Calculated properties

[SCAN+rVV10] TiSn4S2Se8 (P3m1, trigonal), neutral antisite S on the Se sublattice (S_Se) (site 4 of 8), relative to the pure elements, supercell of 45 atoms (remark: doubtful: it includes the strain energy of another functional's geometry): formation enthalpy = -0.28 eV
[HSEsol] As2SSe2 (R-3m), sheet, 2 layers: conduction band minimum below the vacuum level = 4.47 eV
[HSE] Sc8P3S4 (C2/m), neutral S vacancy (site 2 of 3), 30-atom cell, from the pure elements (remark: doubtful: it includes the strain energy of another functional's geometry): formation enthalpy = 5.08 eV
[r2SCAN+D3(BJ)] NbWMo2Te8 (Pm, monoclinic), Se replacing Te (Se_Te) (site 7 of 8), 1 of 32 replaced: cell parameter a = 6.402 Å, cell length b = 3.516 Å, c-axis length = 13.60 Å, ⟨d_NN⟩ (dopant site, 3-fold coordination) = 2.660 Å, ΔV_atom/V_atom = -0.505 %
[mBEEF] Y4CS3 (I4/mmm), Cl substituting for S (site 1 of 2), 1 in 12: electronic DOS in a window of about ±0.4 eV centered on the Fermi energy = 0.309 states/eV per atom
[r²SCAN] Pt2Pd4In (C2/m, monoclinic), (001)-oriented surface, d_slab = 12.5 Å: surface energy σ = 2.12 J/m^2
[HISS] L12 Ni3Al, Nb replacing Al (Nb_Al), 1 of 8 replaced: electronic DOS in a window of about ±0.4 eV centered on the Fermi energy = 0.193 states/eV per atom, spin polarization around the Fermi energy = -14.32 %, maximum site-projected spin moment = 0.382 Bohr magnetons
[r²SCAN] In3AlN3P (P3m1), (11-20) surface, 5.3 Å film: surface energy σ = 0.86 J/m^2